DFT results

1. a C dangling bond (backed by three Si) near the interface of SiO2 on the polar faces of 4H-SiC (model 3), 0.9 Å into the 4H-SiC from interface 2, the C face, (000-1), of 4H-SiC against SiO2: TASK (remark: one site in one model; one charge is only metastable; the same calculation in HSE06 failed its lab check) (+1/0) charge transition level above the VBM of 4H-SiC -0.29 eV